{"compound": "amorphous SiBCN (hydrogen content 8 at.%, cell composition Si₂₈B₂₄N₅₄C₈H₁₀)", "system": "reaction Si-N + NH3 → Si-NH2 + H-N of one molecule with one Si-N bond, single representative site, r(Si–N) = 1.74 Å, 4 N on the attacked Si, 1 B + 2 Si on the leaving N, angles to the bond 116°/121°", "method": "transition-state theory on r2SCAN+rVV10", "remark": "not checked against measurements; the glass is a bond-switching model; other bonds change too; this glass's gap and easiest reactions may be those of defects; may be several orders of magnitude too high; the attacked bond doesn't fully break; no tunnelling or back reaction", "common logarithm of the rate constant in s⁻¹ at T = 25 °C, given a molecule neighboring the bond": -16.7, "reaction rate per bond at 25 °C in equilibrium with a gas reservoir at 1 bar (log10 of the value in s⁻¹)": -33.9}
{"compound": "insertion reaction SiH₃N(CH₃)₂ + SiCl₂ → CH₃N(CH₃)SiH₂SiHCl₂ in the gas phase", "method": "ωB97X-D3(BJ)", "Δ_rS(298 K, 1 bar) [J/(mol K)]": -172.3, "zero-point energy difference (products minus reactants) [kJ/mol]": 7.3}